Calculated properties

Q: What does BEEF-vdW give for Mg2AgAlTe4 (I-42m) (-0.5% biaxial strain in the (100) plane)?
A: The theoretical minimum direct energy gap is 1.714 eV.

Task: estimate the HSEsol result for tetragonal HfO₄Sr₂ (No. 139) (under 15 GPa).
Answer: theoretical minimum direct energy gap 5.325 eV

Q: What does DD-RSH-CAM give for trigonal H₂La₂STe (No. 164)?
A: The theoretical minimum direct energy gap is 2.613 eV.

Q: What does MS-B86bl give for trigonal ordered Mg₀.₁₂₅Cd₀.₅Zn₀.₃₇₅Se (No. 156)?
A: The theoretical minimum direct energy gap is 1.045 eV.